First-principles data

AgCuInGaTe4 (space group I-4); r2SCAN with spin-orbit coupling; E_inv (r2SCAN, negative for inverted bands) 0.42 eV